Calculated properties

Compound; Space group; Case; Functional; Remark; Surface energy [J/m²]
Sr3PtBO2N(111) surface; P4/nmm; -; r2SCAN+rVV10; -; 0.87
Zr3O3N2(1-10) surface; P-1; -; DFT-r2SCAN; -; 1.21
CsRbPdGe2(001) surface; Pmma; -; r2SCAN+rVV10; -; 0.20
Ba2Sb(001) surface; I4/mmm; -; DFT-PBEsol; -; 0.35
Al2GeO5(31-4) surface; C2/c; -; DFT-r2SCAN; -; 1.55
orthorhombic PdSn(210) surface; -; -; DFT-r2SCAN; -; 1.10
Zr3Ag2Al; P4/mmm; (110) surface; DFT-r2SCAN; -; 1.62
MgAs; Pbca; (012) surface; DFT-r2SCAN; -; 0.67
Mg2SnTe3(0001) surface; P63/mmc; -; r2SCAN+rVV10; may be polar; 1.21
SrYMgTaO6(001) surface; Pc; -; DFT-r2SCAN; may be polar; 1.55
Sr4GeTe2(22-1) surface; Cc; -; r2SCAN+rVV10; may be polar; 0.69
MgCdAs4(101) surface; F222; -; DFT-r2SCAN; perhaps lowered by a distortion; 0.67
NiCu2Be2(210) surface; P4/mbm; spin polarization neglected; DFT-r2SCAN; -; 1.94
InAlN2(320) surface; Pna21; -; r2SCAN+rVV10; -; 2.14
La16TbIr15O48(001) surface; P1; -; DFT-r2SCAN; perhaps lowered by a distortion; 1.40
LiCuAl(100) surface; Imma; -; DFT-r2SCAN; -; 1.19
CaLaAlTiO6(111) surface; Pc; -; DFT-r2SCAN; -; 1.41
KNbSe2; P63/mmc; (0001) surface; r2SCAN+rVV10; may be polar; 1.12
Sc4TaN5(010) surface; Immm; -; r2SCAN+rVV10; -; 1.70
Rb2BaAu4(112) surface; I-42d; -; DFT-r2SCAN; -; 0.31
Sr3SiO5; P63mc; (11-20) surface; DFT-r2SCAN; -; 1.13
Tb3Pd3Ga8(132) surface; Imm2; -; DFT-r2SCAN; -; 1.12
Mg15Te4Se11; P3m1; (11-21) surface; DFT-r2SCAN; -; 0.50
Nb2Co2AlSb; P-4m2; (112) surface, no spin; DFT-r2SCAN; -; 2.25
Sc5Hf2Ta3Os10(110) surface; Immm; -; DFT-r2SCAN; -; 3.05
BaSrGeSi3(210) surface; Pnma; -; DFT-r2SCAN; -; 0.54
Sc4B2N3(10-12) surface; P-3m1; -; DFT-r2SCAN; -; 1.85
RaAc7Sb5Te2Se(001) surface; P4/mmm; -; r2SCAN+rVV10; -; 0.44
InAlTe2(110) surface; C2/c; -; r2SCAN+rVV10; perhaps lowered by a distortion; 0.31
BaIrZn2(010) surface; Cmcm; -; DFT-r2SCAN; -; 0.59
MoPo2; P63/mmc; (0001) surface; r2SCAN+rVV10; -; 0.20
ThSi(110) surface; I41/amd; -; r2SCAN+rVV10; -; 1.35